| Compound | Space group | Case | Theory | Remark | Result |
|---|---|---|---|---|---|
| HfO2 | Pca21 | F on O's site next to La on Hf's site, charge -1, spin 1/2, on the O site with 3 Hf at a mean 2.10 Å, about C1 symmetry, nucleus: La with 7 O at 2.20 to 2.77 Å and 1 F at 2.47 Å, part of the defect, 3.82 Å from the atom with the most spin | HSE06 | this charge is never the stable one; the electron may be partly the host's own | integrated spin magnetization in the atom's Voronoi volume 0.003 electrons; integrated d spin density inside the atomic PAW sphere 0.002 electrons; N_f↑ − N_f↓ in the atom's PAW sphere 0.001 electrons |
| hydroxylated anatase TiO2(001) surface (4.7 terminal OH/nm²) | - | surface O atom (bonded to 2 Ti, and to Hf of the adsorbate; 0.9 Å below the adsorbate-free surface's top heavy atom) beside intact adsorbed HfI4, θ = 0.78 nm⁻² | HSE06 ΔSCF on r2SCAN+rVV10 geometries | its lab check passed, but had no case like this; the real surface's full reconstruction is left out | BE(O 1s) relative to E_vac of the surface prior to adsorption (single-line experimental calibration) 535.98 eV; XPS chemical shift of O 1s from the substrate component 0.22 eV |
| tungsten-doped rutile GeO2 (P42/mnm), 6.25% Ge-site substitution, 2.2×10²¹ cm⁻³ | - | periodic array of neutral dopants, undoped r2SCAN lattice, site symmetry mmm, no SOC | LAK on r2SCAN geometries | not checked against measurements; another form is close in energy, and other methods may prefer it | computed mean energy of the second-lowest majority-spin impurity band in the gap above the valence band edge 2.87 eV; computed lowest energy of the second-lowest majority-spin impurity band in the forbidden gap, measured from the valence-band maximum 2.77 eV; computed upper edge of the second-lowest majority-spin in-gap impurity band relative to the VBM 2.93 eV; electron occupancy of the next-to-lowest majority-spin impurity band in the gap 100 %; W character of the second-lowest majority-spin impurity band in the band gap 70 %; contribution of the neighbors of W to the second-lowest majority-spin impurity band in the gap 19 % |
| freestanding AlN thin film with (10-10) orientation and 6 cation layers derived from the wurtzite structure (P63mc) | - | 1 Sc (on Al) per 92 Å² 3×2 cell, clean faces, dopants in the first cation layer | r2SCAN+rVV10 | not checked against measurements; the k-mesh can miss a band edge | ionization potential (IP) at the face nearest the dopants 5.28 eV; ionization energy (IE) on the side opposite the dopants 5.85 eV; dopant-side electron affinity 2.26 eV; E_vac − E_CBM at the far surface 2.83 eV; computed electronic band gap (counting any surface states) 3.02 eV |
| SiO2 film on the GaN(1-100) substrate | - | O atom (bonded to 1 Si at 1.60 Å and 1 Ga at 1.83 Å with an angle of 124°; 3.6 Å from the defect's centre; 0.7 Å into the amorphous SiO2 from the interface) at an N vacancy with added 2 H (charge +1; 0.3 Å into the amorphous SiO2 from the interface) in a stack | HSE06 ΔSCF | atoms' shifts narrowly missed their lab check; one small model of the interface; atoms move off their sites; a lower structure may be missing | O 1s chemical shift from the average binding energy in the bulk-like region of the amorphous SiO2 in the absence of the defect -0.81 eV |
| clean (2×2)-reconstructed InAs(111)B surface | - | reaction Zn(CH3)2(g) → ZnCH3* + CH3* (dissociative adsorption) at two atoms of one trimer (bare As and bare As), A = 1.92 nm² per surface cell | r2SCAN+rVV10 | not checked against measurements | pre-reaction adsorption energy, negative when bound -0.53 eV |
| pristine Ni(111) | - | ordered monolayer of the alkyne C8H6 (R-C≡CH → RCC* + ½ H2, R = phenyl), coverage 4.81 molecules nm⁻², 2 per surface cell | BEEF-vdW on rev-vdW-DF2 geometries | this kind of calculation missed its lab check; such changes were mostly too negative | overlayer-induced change in work function ΔW -1.25 eV |
| diamond cubic Si | Fd-3m | Ga on Si's site next to Te on Si's site, charge 0, spin 1/2, about C3v symmetry, nucleus: Si with 4 Si at 2.35 to 2.36 Å, 5.77 Å from the atom with the most spin, mean of 6 alike | HSE06 | the cell is far too small for this state; sensitive to the k-mesh | integrated spin magnetization in the atom's Voronoi volume 0.006 electrons; l = 0 projected spin population in the atom's PAW sphere 0.002 electrons; net p-electron spin within the atom's projector augmented-wave sphere 0.001 electrons |